Computed values

Task: estimate the hybrid DFT (HSE06) result for Be3CdTe4 (space group P-43m) (on the lattice of Be3ZnTe4).
Answer: mean distance to the nearest neighbour 2.469 Å and mean distance from the Cd site to its 4 nearest neighbours 2.688 Å